FeHf4Si in P4/mcc, (101) slab, film thickness 4.1 Å by GAM -> work function 3.60 eV
Cl6Fr2InSc in Fm-3m, neutral Cl-site vacancy, 30 atoms per supercell, pure elements as reference by HSE (remark: doubtful: it includes the strain energy of another functional's geometry) -> formation energy 3.75 eV
Ga8PAs7 in I-42m by r2SCAN+rVV10 -> calculated widest gap near the Fermi level 1.188 eV, calculated gap between filled and empty levels 1.188 eV
Al3MoTi2, (100)-oriented slab, roughly 8 angstroms thick, using the ordered phase's crystallographic axes, outermost aluminum atoms replaced by germanium by GGA-PBEsol -> density of states within about 0.2 eV of the Fermi level 0.666 states/eV per atom
AgBaZn2 in R3m, (11-20) slab, film thickness 6.7 Å by LDA -> density of states within about 0.2 eV of the Fermi level 0.482 states/eV per atom
H3KO2 in P21/c by r²SCAN -> lattice constant a 5.818 Å, lattice constant b 5.733 Å, lattice constant c 7.825 Å
N4Ti6VZr in Amm2 by AM05 -> density of states within about 0.4 eV of the Fermi level 0.551 states/eV per atom
AgCdHgAlS4 in Ama2 by r²SCAN -> hole mass (harmonic mean over directions) 0.443 m_e, energy of mixing from AgCd2AlS4 and AgHg2AlS4 in the Ama2 structure -3.592 meV/atom